Calculated properties

Within DFT-r2SCAN, YPtZn [Pnma] is found to have a width of the energy range where the principal components of Re ε differ in sign of 0.00 eV and an average interband ε₂ between 800 and 2500 nm of 41.